[TASK] trigonal Ag1 Cl6 Co1 Cs2 in P-3m1, trigonal, constrained to the Rb2AgCoCl6 lattice: calculated electronic band gap = 1.2 eV